DFT results

FeIrB, (100) film, about 8 Å thick (on the ordered crystal's own axes) | r2SCAN | total magnetic moment per atom 1.0 Bohr magnetons per atom
Ir1 Mn1 Ru4 (space group Pm) | PBEsol | total magnetic moment per atom 0.2 Bohr magnetons per atom
Al4 Mn1 Pd3(110) surface (space group P4/mmm), 4.2 Å film | HSE06 | total magnetic moment per atom 0.5 Bohr magnetons per atom
As1 Ni1 Sc2, (010)-cut slab, about 9 Å thick (on the ordered crystal's own axes), with Au for the outermost Ni | HSE06 | total magnetic moment per atom 0.1 Bohr magnetons per atom
F8 Ni1 Pd2(100) surface (space group C2/m), 4.5 Å film | r2SCAN (remark: not the ground state; doubtful) | total magnetic moment per atom 0.2 Bohr magnetons per atom
Ni5 Pd1 (space group P-3m1) | vdW-DF2 | total magnetic moment per atom 0.6 Bohr magnetons per atom
Al2 Co3 Ti2 (space group R3m) | HSEsol | total magnetic moment per atom 0.9 Bohr magnetons per atom
Al1 Mn1(101) surface (space group P4/mmm), 6.4 Å film | r2SCAN | total magnetic moment per atom 1.5 Bohr magnetons per atom
Co2 Ni4 Pt1 (space group Imm2) | r2SCAN-L | total magnetic moment per atom 0.9 Bohr magnetons per atom
Au1 Mn4 Rh3 Sb4 (space group P-43m) | PBEsol | total magnetic moment per atom 1.2 Bohr magnetons per atom
Fe4 Ga1 Zn1(110) surface (space group C2/m), 14.0 Å film | HSE06 | total magnetic moment per atom 1.8 Bohr magnetons per atom
Mn3 Pd7(100) surface (space group C2/m), 13.6 Å film | r2SCAN (remark: not the ground state) | total magnetic moment per atom 1.5 Bohr magnetons per atom